Simulation summary

tetragonal MnRbSb (P4/nmm) by vdW-DF2 → calculated E_g^dir 0.559 eV
hexagonal VNbLi2S4 (P-6m2) by WC (remark: doubtful: the result may have an error that comes from the set-up or the analysis) → electron effective mass m* 0.84 m_0
WMo8 (I4/mmm) by DFT (PBEsol) → lowest optical phonon frequency at Γ (imaginary shown as negative) 126.0 1/cm
Ti3MnPd4 (P4/mmm), -2.4% biaxial strain in the (001) plane by PET-OMat-S (machine-learned potential) → energy relative to the unstrained structure 6.098 meV atom⁻¹, average in-plane stress (σ_xx + σ_yy)/2 (tensile > 0) -2.430 GPa
orthorhombic GaInMo2O8 (Imm2) by r2SCAN meta-GGA → D(E) averaged from about 0.4 eV below to about 0.4 eV above E_F 0.237 states/eV per atom, spin polarisation in the vicinity of the Fermi level 80.08 %, largest atomic spin magnetic moment 1.234 μB
tetragonal In5RhSc (P4/mmm) by HSE06 hybrid DFT → calculated bandgap 0.00 eV
GeAs2O7 (P63/m), on the lattice of SiAs2O7 by r2SCAN meta-GGA → electron effective mass m* 0.45 m_0
hexagonal PdGdGe (P-62m) by DFT (PBEsol) → D(E) averaged from about 0.2 eV below to about 0.2 eV above E_F 0.314 states/eV per atom, spin polarisation in the vicinity of the Fermi level 1.84 %, polycrystalline shear modulus in the Voigt-Reuss-Hill approximation 48.26 GPa, Hill-averaged Young's modulus 126.4 GPa, c11 167.8 GPa, c12 71.73 GPa
1T-vanadium disulfide (P-3m1), P = 3 GPa by SCAN+rVV10 → volume per atom 16.2 Å³/atom
orthorhombic Hg7O3Cl2 (Pbcm), +2% equibiaxial strain in (001), other strain components zero by DSH+SOC → calculated E_g^dir 2.170 eV
SnH2F2 (C2/c), at 2 GPa by TASK → calculated bandgap 6.53 eV
orthorhombic PbO2 (lead dioxide) (Pnma) by WC → calculated bandgap 0.00 eV; vs experiment: PbO2 (β, P42/mnm): optical gap 1.7 eV
tetragonal Ti2YS4I (P4/mmm), -2% isotropic strain within the (001) plane by r2SCAN meta-GGA → D(E) averaged from about 0.2 eV below to about 0.2 eV above E_F 0.614 states/eV per atom, energy relative to the unstrained structure 13.97 meV atom⁻¹, average in-plane stress (σ_xx + σ_yy)/2 (tensile > 0) -4.210 GPa
trigonal PbGe13Si2 (P3m1) by HSE06 hybrid DFT → D(E) averaged from about 0.4 eV below to about 0.4 eV above E_F 0.062 states/eV per atom
Sc5Hf3C8 (R-3m), on the lattice of Sc5Hf3N8 by DFT (PBEsol) → D(E) averaged from about 0.4 eV below to about 0.4 eV above E_F 0.470 states/eV per atom
monoclinic CsGeH (P21/m) by PET-MAD-S 1.6 (machine-learned potential) → polycrystalline shear modulus in the Voigt-Reuss-Hill approximation 8.69 GPa, Hill-averaged Young's modulus 21.39 GPa, Poisson's ratio (Voigt–Reuss–Hill average) 0.231, polycrystalline longitudinal sound velocity 2.469 km/s, speed of sound (shear waves, polycrystal) 1.461 km/s, Debye temperature from elastic constants 158.5 K
HfZrMo4O16 (C2), +0.5% biaxial strain in the (001) plane by GW (G₀W₀@r2SCAN) → calculated E_g^dir 4.684 eV, median optical transition energy E_med 8.611 eV
monoclinic La3B2C2N2 (C2/m) by HSE06 hybrid DFT → calculated bandgap 0.00 eV
rhombohedral OsCaF6 (R-3m) by r2SCAN meta-GGA → volume per atom 12.5 Å³/atom
tetragonal ScK2H5 (P4/mmm), in the unit cell of K2AlH5 by DFT (PBEsol) → c33 118.6 GPa, c44 16.45 GPa, Poisson's ratio (Voigt–Reuss–Hill average) 0.302, polycrystalline longitudinal sound velocity 5.524 km/s, speed of sound (shear waves, polycrystal) 2.943 km/s, Debye temperature from elastic constants 397.4 K
Eu2AgAuAs2 (P-6m2) by r2SCAN meta-GGA → D(E) averaged from about 0.2 eV below to about 0.2 eV above E_F 0.711 states/eV per atom, spin polarisation in the vicinity of the Fermi level 97.49 %, largest atomic spin magnetic moment 6.538 μB
rhombohedral Al3In4NAs6 (R3m) by DFT (PBEsol) → enthalpy of formation -0.18 eV atom⁻¹
hexagonal ReMoS2Te2 (P-6m2) by rev-vdW-DF2 (remark: doubtful) → c-axis length 12.95 Å
orthorhombic AlIn3NP3 (Amm2) by DFT (PBEsol) → enthalpy of formation -0.12 eV atom⁻¹
tetragonal Mg2GeSiP4 (I-4) by PET-OMat-S (machine-learned potential) → polycrystalline shear modulus in the Voigt-Reuss-Hill approximation 32.75 GPa, Hill-averaged Young's modulus 84.44 GPa, c11 106.7 GPa, c12 47.77 GPa, c13 54.44 GPa, c33 78.69 GPa
orthorhombic PbCs2F2Br2Cl2 (Fmmm) by r2SCAN meta-GGA → volume per atom 31.7 Å³/atom
tetragonal PtPd2Yb (P4/mmm), -0.8% isotropic strain within the (001) plane by LDA+SOC → ⟨v_F⟩ 0.657 10⁵ m/s, energy relative to the unstrained structure 1.465 meV atom⁻¹, average in-plane stress (σ_xx + σ_yy)/2 (tensile > 0) -1.715 GPa
rhombohedral HfIn2MgO6 (R-3), -1.5% strain along [1-100], no Poisson relaxation by r2SCAN meta-GGA → electron effective mass m* 0.35 m_0
Cd3Mg2Te5 (R3m), +2.4% biaxial strain in the (0001) plane, other dimensions held by r2SCAN meta-GGA → electron effective mass m* 0.13 m_0
tetragonal BaZrSe3 (barium zirconium selenide) (I4/mcm) by N12 → volume per atom 27.5 Å³/atom
Cs2RbTaOF5 (I4mm) by DFT (PBEsol) (remark: doubtful: a missing or small moment may come from starting with too little spin, or none) → calculated bandgap 0.00 eV
hexagonal ReMo3S8 (P-6m2) by DFT-LDA → D(E) averaged from about 0.4 eV below to about 0.4 eV above E_F 0.318 states/eV per atom